Computed values

| Compound | Symmetry | System | Method | Remark | Conduction band minimum below the vacuum level [eV] |
|---|---|---|---|---|---|
| (0001) ilmenite ZnSnO3 surface | - | 4.8 Å slab | PBE | - | 4.36 |
| BiAsSe2Te | R3m | sheet, 1 monolayer | r2SCAN+D3(BJ) | doubtful | 4.73 |